{"formula": "Hf2ZrS6", "sg": "#12", "case": "+1% (001) biaxial strain, out-of-plane dimension fixed", "xc": "LDA", "computed E_g [eV]": 0.68}